Zr6RuTe2 in P-62m / r²SCAN / volume-specific absorption cross-section σ_abs/V of a small sphere in H₂O (400–700 nm) 14 μm²/μm³ / volume-specific absorption cross-section σ_abs/V of a small sphere in H₂O (700–1350 nm) 4.2 μm²/μm³